free-standing (110) film of 10 cation layers cut from zinc blende (F-43m) ZnO, orientation given in the axes of a 4.5 × 4.5 × 4.5 Å cell, both faces clean | r²SCAN+rVV10 (remark: not checked against measurements) | cation interlayer distance d_1,2, counted from the surface and averaged over the two sides of the slab: 1.327 Å | cation interlayer distance d_2,3, counted from the surface and averaged over the two sides of the slab: 1.680 Å | cation interlayer distance d_3,4, counted from the surface and averaged over the two sides of the slab: 1.577 Å | cation interlayer distance d_4,5, counted from the surface and averaged over the two sides of the slab: 1.625 Å | cation interlayer distance d_5,6, counted from the surface and averaged over the two sides of the slab: 1.594 Å
a-InGaZnO (In:Ga:Zn = 2:2:1), In atom (neighbours O at 2.11, 2.12, 2.14, 2.17 and 2.18 Å; nearest metal Zn at 3.13 Å; 3.02 Å from the defect) at interstitial H (charge +1; as a hydroxyl; nearest metals In at 2.5 Å, In at 2.7 Å, In at 2.7 Å, In at 2.7 Å and Zn at 2.7 Å) | HSE06 on r²SCAN geometries (remark: such values missed their lab check, which had only other elements; a learned potential made the glass; includes a lasting rearrangement of the glass) | ¹¹⁵In quadrupolar coupling constant C_Q: 270 MHz | EFG tensor asymmetry: 0.58
the gas-phase dissociation TiH2F2 → TiHF2 + H | CCSD(T)//ωB97X-D3(BJ) (remark: not checked against measurements) | BDE(0 K): 2.44 eV
W (110), bare, reaction MoO2Cl2 → MoOCl2* + O* at a full inhibitor layer of acetylacetone (enol) (bound by Hacac → C5H7O2* + ½ H2; 2.7 per nm²), surface cell area 1.48 nm² | r²SCAN+rVV10 (remark: not checked against measurements) | ΔE_rxn (separated reactants → adsorbed products): -3.41 eV
gas-phase electron-impact dissociative ionization CF3OCHF2 + e⁻ → CF3⁺ + CHF2O + 2e⁻, parent molecule: difluoromethyl trifluoromethyl ether | ωB97M-V//ωB97X-D3(BJ) | thermochemical threshold at 0 K: 13.38 eV
Ce-doped monoclinic HfO2 (P21/c) with 6.25% of cation sites substituted, +3% biaxial strain relative to the polar phase's (111) plane, lowest-energy orientation for this phase, one Hf30Ce2O64 SQS cell | r²SCAN+rVV10 (remark: not checked against measurements) | average clamped static dielectric constant: 19.7 | static relative permittivity perpendicular to the film plane, strain held fixed, long axis inclined about 55° and twofold axis about 55° to the normal, the normal within the obtuse monoclinic angle: 20.0 | mean optical dielectric constant: 4.84 | ε_min^S (static, smallest principal value): 16.4 | intermediate principal component of the static permittivity tensor (clamped): 20.4 | largest principal static dielectric constant at fixed strain: 22.1
bare TiN(100) slab, reaction [C4H9S]* + Mo(NtBu)2(NMe2)2 → NMe2* + [C4H9S]Mo(NtBu)2(NMe2) (Mo(NtBu)2(NMe2)2 = bis(tert-butylimido)bis(dimethylamido)molybdenum) at a full inhibitor layer of butanethiol (bound by BuSH → C4H9S* + ½ H2; 5.6 per nm²), less one molecule per cell,, 10 Pa gas pressure, 1.78 nm² cell | transition-state theory on r²SCAN+rVV10 (remark: not checked against measurements; from a constrained structure, not a true saddle; its electronic state is in doubt; the final products' energy is unknown; the reference layer relaxed to a lower form; with estimated vibrations) | base-10 logarithm of the per-site net rate in s⁻¹ at 150 °C, assuming no competing reactions: -67.1 | base-10 logarithm of the per-site net rate in s⁻¹ at 250 °C, assuming no competing reactions: -55.7 | base-10 logarithm of the per-site net rate in s⁻¹ at 350 °C, assuming no competing reactions: -47.9
a-SiO2 (4.1 OH/nm²), reaction [C2H2N3]* + MoO2Cl2 → Cl* + [C2H2N3]MoO2Cl at a full inhibitor layer of 1,2,4-triazole (bound by triazole + OH* → C2H2N3* + H2O; 3.4 per nm²), surface cell area 1.45 nm² | rev-vdW-DF2//r²SCAN+rVV10 (remark: not checked against measurements; from a constrained structure, not a true saddle; one patch of a glass that a learned potential made; the slab has a lower form) | apparent activation energy relative to the separated reactants: 0.75 eV | activation energy from the adsorbed state: 1.70 eV